Crystal; Symmetry; Case; Theory; Remark; Result
Pd5Ag4 (100) surface; I4/mmm, #139; 4.2 Å thick layer; HSE06; -; calculated band gap 0.00 eV
La2CuZnSi2; P-6m2, #187; -; PBEsol; without LO-TO splitting; top zone-centre optical mode 331 1/cm
Pb7S6Se; R-3, #148; -; HSE06; -; "calculated max. energy gap near EF 0.862 eV; calculated HOMO-LUMO energy gap ΔEHL 0.862 eV"
BaPt2CuGa4; R-3m, #166; -; PBEsol; -; bulk modulus B0 81 GPa
Ag2HgO4; I4_1/a, #88; neutral Ag vacancy, supercell of 28 atoms; PBEsol+SOC; -; "total spin moment per cell 2.967 μ_B; maximum local spin moment 0.416 μ_B; max. abs. orbital moment on a single atom 0.051 μ_B"
D022 TaAl3; I4/mmm; Re substituting for Al (site 1 of 2), 1 in 27; PBEsol; -; electronic DOS in a window of about ±0.4 eV centered on the Fermi energy 0.317 states/eV per atom
Ba4In3GaBi4; P3m1, #156; -; r²SCAN; -; atomic volume 37.0 Å³ per atom
Y4ZnGa3; Imm2; (100) surface, 7.9 Å film; HSE06; -; electronic DOS in a window of about ±0.2 eV centered on the Fermi energy 0.494 states/eV per atom
Ti2PtAgAl2; P-6m2; -; EAM (force field); -; "Hill shear modulus 25.24 GPa; E_Hill 69.70 GPa; elastic stiffness c11 151.4 GPa; elastic stiffness c12 90.69 GPa; elastic stiffness c13 55.19 GPa; elastic stiffness c33 172.0 GPa"
Ti2PdSi2; P4/mbm, #127; neutral Si-on-Pd antisite defect, supercell of 30 atoms; HSE06; -; electronic DOS in a window of about ±0.4 eV centered on the Fermi energy 0.420 states/eV per atom
BSiPN4; R3; neutral Si-on-P antisite, 49-atom cell, from the pure elements; r²SCAN; -; formation energy E_f 0.56 eV
RuNiGaAl; Pmmm, #47; -; PBEsol; -; electronic DOS in a window of about ±0.4 eV centered on the Fermi energy 0.331 states/eV per atom
Sc3As2S; Immm; (010) surface, 10.7 Å film; MS-PBEl; -; calculated band gap 0.00 eV
Ti3CuAl2; P2/m; -; vdW-DF3-opt2; -; electronic DOS in a window of about ±0.4 eV centered on the Fermi energy 0.969 states/eV per atom
Li2BeGeSe4; I-4; -; PBEsol; -; bulk modulus B0 42 GPa
LuB2C; Pbam; neutral C-on-B antisite (next to 2 B and 1 C), 32-atom cell, from the pure elements; r2SCAN+SOC; doubtful: it includes the strain energy of another functional's geometry; formation energy E_f 1.32 eV